L12 ScPt3 in Pm-3m, neutral Pt-on-Sc antisite, 32-atom cell, Pt-rich / PBE / formation energy: 0.42 eV
WC-type NbN in P-6m2, neutral N vacancy, 54-atom cell, Nb-rich / MACE-MPA-0 (machine-learned potential) / formation energy: 1.16 eV
ZrGe3O8 in Pmmm, neutral O vacancy (site 1 of 4), 36-atom cell, from the pure elements / PBEsol / formation energy: 4.71 eV
NbTi3O8 in Cmmm, neutral Ti vacancy (site 2 of 2), 24-atom cell, from the pure elements / PBEsol / formation energy: 9.40 eV
sodium copper selenide (NaCuSe) in P4/nmm, No. 129, V_Cu^0, pure-element reservoirs, 24-atom supercell / RPBE (remark: doubtful: it includes the strain energy of another functional's geometry) / formation energy: -0.15 eV
tungsten nitride (WN) in P3m1, No. 156, V_W^0, 36-atom supercell, N-rich conditions / r2SCAN / formation energy: 1.50 eV
Hf3ZrCN3 in Pmm2, No. 25, V_N^0 (site 2 of 3), pure-element reservoirs, 32-atom supercell / MACE-MPA-0 (machine-learned potential) / formation energy: 3.68 eV
strontium lead titanium oxide (SrPbTi2O6) in Pmm2, No. 25, V_Ti^0, pure-element reservoirs, 30-atom supercell / PBEsol (remark: doubtful: it includes the strain energy of another functional's geometry) / formation energy: 13.99 eV
Rh-Pt-Co-Al compound RhPtCo3Al10 in Pm, No. 6, V_Al^0 (site 6 of 10), pure-element reservoirs, 30-atom supercell / PBE (remark: doubtful: it includes the strain energy of another functional's geometry) / formation energy: 1.78 eV
gallium aluminum arsenide (Ga4AlAs5) in R3m, No. 160, V_Ga^0 (site 3 of 4), pure-element reservoirs, 30-atom supercell / optB88-vdW (remark: doubtful: it includes the strain energy of another functional's geometry) / formation energy: 2.90 eV
strontium tin oxide (SrSnO3) in Imma, No. 74, Sr_Sn^0, pure-element reservoirs, 30-atom supercell / SevenNet-0 (machine-learned potential) / formation energy: 2.29 eV
tungsten ruthenium iridium oxide (WRuIr2O8) in Cmmm, No. 65, W_Ir^0, pure-element reservoirs, 24-atom supercell / PBE / formation energy: -3.20 eV
GaAl4P3As2 in Cm, No. 8, P_As^0 (next to 1 Al and 3 Ga), pure-element reservoirs, 30-atom supercell / PBEsol / formation energy: -0.23 eV
SnGe4SeTe4 in Cm, No. 8, Se_Te^0 (site 2 of 4), pure-element reservoirs, 30-atom supercell / rVV10 / formation energy: -0.22 eV
CuAu-I ordered InGaAs2 in P-4m2, neutral Ga vacancy, 32-atom cell, from the pure elements / PBEsol / formation energy: 3.26 eV
tantalum titanium silicide (TaTi3Si4) in Pmmm, No. 47, V_Ti^0 (site 3 of 3), pure-element reservoirs, 32-atom supercell / PET-OMat-S (machine-learned potential) / formation energy: 1.88 eV